At the r²SCAN level, NbW2Mo8 (C2/m, No. 12) ((010) biaxial strain, ε = -1.6%) shows a volume per atom of 15.5 Å³/atom.